Computed values

* tetragonal Cu3SbS4 (I-42m, no. 121), lattice fixed to that of Cu3SbSe4: vdW-DF3-opt1 density of states within about 0.2 eV of the Fermi level 0.521 states/eV per atom
* cubic CaCdCu4 (F-43m, no. 216): WC density of states within about 0.2 eV of the Fermi level 0.578 states/eV per atom
* V2W3N5 (P-6m2): DFT-LDA density of states within about 0.2 eV of the Fermi level 0.433 states/eV per atom
* trigonal Hf2TiTe6 (P-3m1, no. 164): HSE06+D3(BJ) density of states within about 0.2 eV of the Fermi level 0.245 states/eV per atom